First-principles data

| compound | space group | case | method | remark | result |
|---|---|---|---|---|---|
| amorphous Ga2O3 | - | O vacancy holding one H (charge 0; as H on metal; the missing O was bonded to 3 Ga; nearest metals Ga at 1.8 Å, Ga at 1.8 Å, Ga at 1.9 Å, Ga at 3.1 Å and Ga at 3.7 Å) | HSE | not checked against measurements; a learned potential made the glass | energy relative to the average of the two neighboring charge states (positive if this form is never stable) 1.84 eV |
| gas-phase electron-impact dissociative ionization e + TiCl3(NC4H8) → TiCl3⁺ + NC4H8 + 2e | - | ligand: pyrrolidino | PBE0-D3(BJ)//ωB97X-D3(BJ) | not checked against measurements | thermochemical reaction threshold ΔE(0 K) 11.96 eV |
| methylated amorphous SiO2 (a model of SiOCH), with 2.8 Si-CH3 and 1.4 OH per nm² | - | reaction O-H* + Ru(PhEt)(Et-chd) → O-Ru(PhEt)(Et-chd·H)* (Ru(PhEt)(Et-chd) = (1-ethyl-1,4-cyclohexadiene)(ethylbenzene)ruthenium) at a full inhibitor layer of acetic acid (bound by AcOH + OH* → C2H3O2* + H2O; 0.7 per nm²), 1.45 nm² cell, gas at 10 Pa | transition-state theory on ωB97M-V//r2SCAN+rVV10 | not checked against measurements; crowded by its periodic images; one patch of a glass that a learned potential made; the slab may have a lower form; with estimated vibrations | Arrhenius activation energy referenced to the adsorbed state at 250 °C 1.93 eV; log10(k/s⁻¹) from the adsorbed state at 250 °C -5.9; log10(r_fwd / s⁻¹) per site at 250 °C, reverse reaction neglected -13.3 |
| gas-phase dissociative ionization e⁻ + 1-C4F8 → CF2CFCF2⁺ + CF3 + 2 e⁻ | - | parent molecule: octafluoro-1-butene | r2SCAN-D4//ωB97X-D3(BJ) | - | thermochemical reaction threshold ΔE(0 K) 11.04 eV |
| B82-Zr2Al | P63/mmc, no. 194 | cell and coordinates from the r²SCAN meta-GGA | HSE | - | specific Sharvin conductance, (0001) plane 0.671 ×10¹⁵ S/m²; specific Sharvin conductance, (10-10) plane 0.492 ×10¹⁵ S/m²; specific Sharvin conductance, (11-20) plane 0.495 ×10¹⁵ S/m²; specific Sharvin conductance, (10-11) plane 0.573 ×10¹⁵ S/m² |
| amorphous In-Ga-Zn oxide (In:Ga:Zn = 4:1:1) | - | O atom (bonded to 4 In; 2.34 Å from the defect) at interstitial H (charge +1; as a hydroxyl; nearest metals In at 2.7 Å, In at 2.7 Å, In at 2.8 Å, In at 3.0 Å and In at 3.1 Å) | LAK on r2SCAN geometries | such values missed their lab check; a learned potential made the glass; the structure isn't a minimum in HSE06; includes a lasting rearrangement of the glass | ¹⁷O QCC (C_Q) 3.09 MHz |
| free pair of neutral yttrium and lutetium atoms | - | lowest-energy state found, separate α and β spatial orbitals | scalar-relativistic CCSD(T) | unlike r2SCAN's | N↑ − N↓ at 1.2 Å separation 0.00; N↑ − N↓ at 1.8 Å separation 0.00; N↑ − N↓ at 2.2 Å separation 0.00 |
| Ti(CH3CH(CH3)O)4 adsorbed on Si-terminated C54-TiSi2(111) | - | - | r2SCAN+rVV10//rev-vdW-DF2 | the same calculation in rev-vdW-DF2 missed its lab check on binding energies | ΔG_ads (harmonic approximation, 200 °C, 10 Pa) -0.27 eV; ΔG_ads (harmonic approximation, 300 °C, 10 Pa) 0.08 eV; ΔG_ads (harmonic approximation, 400 °C, 10 Pa) 0.42 eV |
| initially clean bixbyite In2O3(111) with 4.5 adsorbed H atoms per nm² | - | reaction 1/2 H2(g) → H(surface), simulation cell with a 1.78 nm² cross-section parallel to the surface | rev-vdW-DF2//r2SCAN+rVV10 | not checked against measurements; a rebuilt layer, which a real surface needn't reach; electrons probably enter the slab's conduction band, so it's sensitive to the cell and method | integral reaction energy at this coverage, averaged from zero coverage -0.37 eV; ΔEr averaged over the coverage interval starting at 2.3 nm⁻² and ending at this coverage -0.10 eV |
| defect complex V_O + 2 H near the heterointerface of an amorphous HfO2 film on amorphous In3GaZn2O8 | - | z = 2.9 Å into amorphous In3GaZn2O8, with z = 0 at interface 1 | r²SCAN | one site in one model; includes a wider rearrangement of the stack; a lower structure may be missing; not checked against measurements | energy required to remove 2 H as free atoms, with the charge staying at +2 5.09 eV; Eb relative to 2 free H atoms (positive if bound), EF at the CBM of a-In3GaZn2O8 5.09 eV |
| N vacancy near the interface of Si3N4 on polar GaN surfaces | - | 6.0 Å into the GaN from interface 2, the N face, (000-1), of GaN against Si3N4, at a site bonded to 4 Ga, Fermi level at the VBM of GaN, against N2 molecules | r²SCAN | one site in one model; not checked against measurements | formation energy of the +1 charge state 1.82 eV; formation energy of the 0 charge state 4.24 eV; formation energy of the -1 charge state 6.84 eV |
| amorphous mixed oxide of indium, gallium and zinc in the atomic proportions 10:1:1 | - | In atom (bonded to 6 O at 2.09 to 2.44 Å), quenched sample no. 1, free of defects | r²SCAN | such values missed their lab check, which had only other elements; a learned potential made the glass | ¹¹⁵In nuclear quadrupole coupling constant (C_Q) 262 MHz; ηQ 0.76 |
| amorphous mixed oxide of indium, gallium and zinc in the atomic proportions 2:2:1 | - | Zn atom (bonded to 5 O at 1.96 to 2.11 Å), quenched sample no. 3, free of defects | HSE06 on r2SCAN geometries | such values missed their lab check; a learned potential made the glass | ⁶⁷Zn NQCC (C_Q) 30.1 MHz |
| amorphous InZnO_x (In/Zn = 5/1) | - | O atom (neighbours In at 2.08 Å (which has 5 O), In at 2.21 Å (6 O), In at 2.28 Å (6 O), In at 2.61 Å (5 O); 3.07 Å from the defect) at an O vacancy holding one H (charge +1; as H on metal; the missing O was bonded to 3 In; nearest metals In at 2.1 Å, In at 2.3 Å, In at 2.5 Å, In at 3.1 Å and In at 3.2 Å) | LAK ΔSCF on r2SCAN geometries | not checked against measurements; a learned potential made the glass; without the cell's charged background, about 0.2 eV higher per unit of positive charge | oxygen 1s core-level binding energy minus its mean value in the film without defects -0.21 eV |
| reactant complex of the gas-phase ligand exchange Ir(EtCp)(chd) + Al(CH3)3 → Ir(CH3)(chd) + Al(EtCp)(CH3)2 | - | singlet; chd: 1,3-cyclohexadiene | r2SCAN-D4//ωB97X-D3(BJ) | not checked against measurements | H_rel (298 K, separated reactants as zero) -23.4 kJ mol⁻¹ |
| bilayer WSe2 (0° twist, sliding from AbA BcB to AbA CaC) | - | biaxial strain of +4%, stacking sequence read from the bottom up, capital letters denote anions | r2SCAN+rVV10 | this method missed its lab check | shear soliton width (Frenkel-Kontorova model) 3.80 nm |
| amorphous In-Ga oxide (In:Ga = 3:1) | - | In atom (with a share of the trapped electrons; neighbours O at 2.16, 2.26, 2.29 and 2.44 Å; nearest metal Ga at 2.71 Å; 1.89 Å from the defect) at an O vacancy (charge 0; the missing O was bonded to 1 In and 2 Ga; nearest metals Ga at 1.5 Å, In at 1.9 Å, Ga at 2.4 Å, Ga at 2.7 Å and Ga at 3.5 Å) | LAK on r2SCAN geometries | such values missed their lab check, which had only other elements; a learned potential made the glass | ¹¹⁵In nuclear quadrupole coupling constant (C_Q) -252 MHz; ηQ 0.81 |
| amorphous mixed oxide of indium, gallium and zinc in the atomic proportions 5:1:6 | - | O atom (bonded to 1 In and 3 Zn; 2.90 Å from the defect) at an O vacancy (charge +2; the missing O was bonded to 2 In and 2 Zn; nearest metals Zn at 2.3 Å, In at 2.4 Å, Zn at 2.5 Å, In at 2.6 Å and Zn at 3.0 Å) | r²SCAN | not checked against measurements; a learned potential made the glass; without the cell's charged background, about 0.2 eV higher per unit of positive charge; with the core hole its sign may differ | initial-state oxygen 1s core-electron binding energy minus its mean value in the film without defects 0.69 eV; initial-state ΔBE(O 1s) vs. the same atom without the defect 0.20 eV |
| the aqueous cleavage of the Ge-H bond of Ge(GeH3)2(SiH3)-H (a cluster model of SiGe) by HF | - | 3 further explicit waters, etchant at 1 mol/L, direct path with no adduct | PBE0-D3(BJ)/SMD//B3LYP-D4 | this method missed its lab check; the change with temperature is unreliable; ωB97M-V's barriers for Ge and SiGe are far above those from measured etch rates | log10 k (Eyring, per bond, k in s⁻¹, 80 °C, 1 M etchant) -9.7 |
| reaction Al(dmap)I2* → Al(dmap)I* + I* on Al/Ni-terminated NiAl(110) | - | dmap: 1-dimethylamino-2-propoxide | RPBE//rev-vdW-DF2 | this method puts whole depositions too far uphill; a bond is so stretched that an adsorbate may be little more than its pieces | ΔE of reaction with adsorbates at infinite separation -0.87 eV |
| a free-standing (001) film of 6 cation layers cut from polar orthorhombic (Pca21) ZrO2 | - | polar axis c, with 2 × (O added as a peroxide) on each face per 27 Å² cell, faces named by its polarization as cut | r2SCAN+rVV10 | not checked against measurements; the film left that phase as it relaxed, and what it became depends on the search | average Bader charge on the cations of cation plane 1, counting from the surface with positive polarization charge 2.62 e; average Bader charge on the cations of cation plane 2, counting from the surface with positive polarization charge 2.68 e; average Bader charge on the cations of cation plane 3, counting from the surface with positive polarization charge 2.68 e; average Bader charge on the cations of cation plane 4, counting from the surface with positive polarization charge 2.68 e; average Bader charge on the cations of cation plane 5, counting from the surface with positive polarization charge 2.68 e; average Bader charge on the cations of cation plane 6, counting from the surface with positive polarization charge 2.62 e |
| InGaZnO4 | P2/m, no. 10 | Pt substituting for Ga (PtGa), cation-ordered structure, total magnetic moment 1 μB for q = +2 and 0 μB for q = +1 | HSE | such barriers missed their lab check, and real ones can be far lower | classical electron-capture energy barrier from the crossing of the configuration-coordinate curves, initial charge +2 0.59 eV; Marcus barrier for electron capture in charge state +2 0.77 eV; classical h⁺ capture barrier (CCD curve crossing, q_initial = +1) 0.06 eV; Marcus-theory energy barrier to hole capture, initial charge +1 0.07 eV |
| YWC2 | Pnma, no. 62 | geometry optimized at the r²SCAN level, axis convention b < a < c | r²SCAN | - | Fermi velocity averaged over the Fermi surface 4.62 ×10⁵ m/s |
| an isolated pair of neutral V and Sr atoms | - | lowest electronic state found, head-on collision, by centre-of-mass energy | scalar-relativistic MP2 | not checked against measurements; less sure, as one determinant describes the pair poorly | minimum internuclear distance at a collision energy of 3 eV 1.897 Å; minimum internuclear distance at a collision energy of 30 eV 1.326 Å |